Simulation summary

optB88-vdW//rev-vdW-DF2 gives CH₂CH₂I on Ir(111) with 1.9 preadsorbed MeCp ligands per nm² (1.61 nm² surface supercell) (remark: the same calculation in rev-vdW-DF2 missed its lab check on clean surfaces; the clean surface's cell may differ in width) a change in adsorption energy relative to the clean surface (positive = weaker binding) of 0.21 eV.

optB88-vdW//rev-vdW-DF2 gives CH₃O adsorbed on Mo(321) already carrying 3.0 (CH₃)₃CN adsorbates per square nanometre (1.67 nm² surface supercell) (remark: the same calculation in rev-vdW-DF2 missed its lab check on clean surfaces; the layer has a lower arrangement that the search missed; the search may have missed a lower arrangement of the layer; the clean surface's cell may differ in width) a change in adsorption energy relative to the clean surface (positive = weaker binding) of 0.16 eV.

RPBE//rev-vdW-DF2 predicts that SiH₂I adsorbate on Co/Si-terminated CoSi(100) with a preadsorbed Me-amd density of 3.2 nm⁻² (1.56 nm² cell, Me-amd: N,N'-dimethylacetamidinate) (remark: the same calculation in rev-vdW-DF2 missed its lab check on clean surfaces; the layer has a lower arrangement that the search missed; the clean surface's cell may differ in width) has a change in adsorption energy relative to the clean surface (positive = weaker binding) of 1.67 eV.

rev-vdW-DF2 gives Ru(CO)₄(ads) on H-precovered Ru(0001) with an H areal density of 9.8 × 10^14 cm⁻² (1.02 nm² surface supercell) (remark: this method missed its lab check on clean surfaces; a ligand is bound by another atom than usual; it may split as it lands; an adsorbed state may be short-lived) a change in adsorption energy relative to the clean surface (positive = weaker binding) of 0.64 eV.